Within r²SCAN, NaPbIrH6 in P3m1, #156 is found to have a lattice constant a of 4.957 Å, a lattice constant c of 4.982 Å, a density of 6.710 g/cm³ and a mean distance to the nearest neighbour of 1.848 Å. Within PBEsol, ordered Ta0.5Nb0.5 in Cmme, #67 is found to have a volume of 17.6 Å³ per atom. Within r²SCAN, ordered Sn0.5Ge1.5C in Cm, #8 (at 2 gigapascals) is found to have a volume of 16.1 Å³ per atom. Within r²SCAN, Cd3Zn2STe4 in Cm (-2.4% biaxial strain in the (010) plane) (remark: without LO-TO splitting) is found to have a highest zone-center phonon frequency of 298 cm⁻¹. Within PBEsol, Cs2Y2S3Te in P3m1, #156 is found to have a theoretical smallest direct gap of 1.645 eV. Zn3SiGe2P6 in C2, #5 was studied in PBEsol, where its mean electron effective mass equals 0.18 electron masses. Within r²SCAN, CdZrSeO6 in P312, #149 is found to have a lowest optical phonon at the zone centre (negative if imaginary) of 20.29 cm⁻¹. AlInGa2N2As2 in Pm, #6 (under biaxial strain of +3% in the (001) plane) was studied in r²SCAN+SOC, where its volume equals 18.0 Å³ per atom. Within LDA, GaAl2N3 in Cmc21 is found to have a volume of 10.7 Å³ per atom. BaSrGa2Ge2 in P4mm, #99 was studied in r²SCAN, where its resistivity at 300 K equals 32.0 μΩ cm. NaNCO in Cmcm, #63 was studied in G0W0+BSE, where its binding energy of the lowest direct exciton equals 3.465 eV and its refractive index at 589 nm with excitons equals 1.531. V3Fe in Pm-3n, #223 (under biaxial strain of -1.5% in the (001) plane) was studied in AM05, where its volume equals 11.8 Å³ per atom. Within r²SCAN, NaCuHgSiS4 in I-4 is found to have a mean electron effective mass of 0.22 electron masses. FePd2Rh in I-4m2, #119 (at 4 gigapascals) was studied in SevenNet-l3i5 (machine-learned potential) (remark: without LO-TO splitting), where its highest zone-center phonon frequency equals 213 cm⁻¹. YScCTe in P63mc, #186 was studied in PET-MAD-S 1.6 (machine-learned potential), where its formation energy equals -1.09 eV per atom. Ca2CN2BrI in Cm, #8 was studied in PBEsol, where its formation energy equals -1.39 eV per atom. Within LDA, LuSc3N2O3 in Cm, #8 (remark: doubtful: it includes the strain energy of another functional's geometry) is found to have an energy of mixing from Lu4N2O3 and Sc4N2O3 in the C2/m structure of 9.416 meV/atom. orthorhombic indium vanadate ([010], [001] shear strain component = +1.5%) was studied in SOGGA11-X, where its theoretical smallest direct gap equals 7.028 eV. Within MGGAC, K2HfTeO6 in Fm-3m, #225 is found to have a theoretical smallest direct gap of 3.712 eV. BaAgSb in P-6m2 was studied in PBEsol, where its bulk modulus equals 46 GPa. Within HSE06, Ge4Si3C in Pm, #6 (under biaxial strain of -3.6% in the (100) plane) is found to have a theoretical band gap of 0.00 eV. Within DD-r²SCANH, Sc3CuO6 in P-1, #2 is found to have a theoretical band gap of 2.37 eV. RbK3Na2As2 in P3m1 (-2% uniaxial strain along [11-20]) was studied in N12-SX, where its volume equals 32.2 Å³ per atom. Within HSE06, Pd5Sn7 in I4mm, #107 (uniaxial strain ∥ [100]: -3%) is found to have a density of states within about 0.4 eV of the Fermi level of 0.292 states/eV per atom, an energy relative to the unstrained cell of 5.872 meV/atom and a uniaxial stress, positive in tension of -3.042 GPa. Within r²SCAN, CsKAgAs in Ama2 is found to have a mean distance from K to its 15 nearest neighbours of 3.905 Å. ZnGa2SnN4 in I-4, #82 was studied in PET-OMAD-S (machine-learned potential), where its shear modulus (Hill average) equals 80.94 GPa, its Young's modulus (Hill average) equals 207.9 GPa, its elastic constant C11 equals 227.2 GPa, its elastic constant C12 equals 130.6 GPa, its elastic constant C13 equals 127.5 GPa and its elastic constant C33 equals 221.0 GPa. Pt4TiGa3Ge4 in P-43m, #215 was studied in r²SCAN+SOC, where its density of states within about 0.4 eV of the Fermi level equals 0.333 states/eV per atom. Within OFR2, Sc3Pd2Ni in P4/mmm, #123 (uniaxial strain ∥ [110]: -1%) is found to have a density of states within about 0.2 eV of the Fermi level of 0.601 states/eV per atom, an energy relative to the unstrained cell of 0.489 meV/atom and a uniaxial stress, positive in tension of -1.206 GPa. CaAg4P2 in Cmmm, #65 (under biaxial strain of -1.6% in the (001) plane) was studied in HSE06, where its volume equals 18.2 Å³ per atom. CoGa2Al6 in P-62m, #189 was studied in r²SCAN, where its lattice constant a equals 6.833 Å, its lattice constant c equals 3.467 Å, its density equals 4.267 g/cm³ and its mean distance to the nearest neighbour equals 2.484 Å. Within PBEsol, Rb3AuI2 in Immm (remark: without LO-TO splitting) is found to have a highest zone-center phonon frequency of 85 cm⁻¹. ScSO in Cm, #8 was studied in optB88-vdW, where its volume equals 15.6 Å³ per atom.